With GFN1-xTB (tight binding), we obtain for Pb4SnSe5 [I4/mmm] (-1.5% biaxial strain in the (001) plane) an energy relative to the unstrained structure of 10.68 meV atom⁻¹ and a half-trace of the in-plane stress tensor (compression negative) of -4.667 GPa.